Computed values

We ran DFT (LDA) on GeBi<sub>4</sub>Te<sub>7</sub> (space group P-3m1) (remark: without LO-TO splitting) and found that its highest-frequency Γ mode without LO–TO splitting is 151 1/cm. When TaAlSi (space group Fdd2) is calculated with PET-OMAD-S (machine-learned potential), the lowest optical-branch frequency at the BZ center (negative for an imaginary mode) is 87.39 1/cm. We ran DFT-HSE06 on TaMoIr<sub>10</sub> (space group C2/m) and found that its N(E) within ~0.4 eV of E<sub>F</sub> is 0.464 states/eV per atom. When ScInN<sub>2</sub> (space group P4/nmm) is calculated with DFT (LDA), the cell volume per atom is 11.5 Å3/atom. We ran DFT-PBEsol on K2LuTlI6 (space group R3) and found that its calculated lowest direct bandgap is 3.167 eV. When HfSn<sub>2</sub>Se<sub>6</sub> (space group P-3m1) is calculated with r²SCAN+D3(BJ), the lowest optical-branch frequency at the BZ center (negative for an imaginary mode) is 16.97 1/cm. When Sc<sub>5</sub>GaN<sub>6</sub> (space group Cm) is calculated with TM (remark: doubtful), the hole effective mass (harmonic mean over directions) is 2.826 m0. We ran DFT-PBEsol on Sr<sub>2</sub>Cu (space group I4/mmm) and found that its G<sub>VRH</sub> is 12.11 GPa, its Hill-averaged Young's modulus is 30.57 GPa, its elastic stiffness c11 is 46.93 GPa, its elastic stiffness c12 is 10.47 GPa, its elastic stiffness c13 is 10.41 GPa and its elastic stiffness c33 is 37.46 GPa. We ran DFT-r2SCAN on Au<sub>2</sub>InAg<sub>2</sub>Sb (space group P-4m2) and found that its cell volume per atom is 22.5 Å3/atom. We ran mBEEF on K<sub>5</sub>InO<sub>4</sub> (space group P2/m) (remark: doubtful: the gap is so narrow that the bands may be crossed or inverted) and found that its calculated band-gap energy is 0.09 eV. We ran DFT-r2SCAN on Ga<sub>2</sub>SeTe<sub>2</sub> (space group Imm2) and found that its largest Te–ligand distance in the first coordination shell is 2.672 Å. When Zr3AgZn2 (space group P4mm) is calculated with vdW-DF2, the N(E) within ~0.2 eV of E<sub>F</sub> is 0.774 states/eV per atom.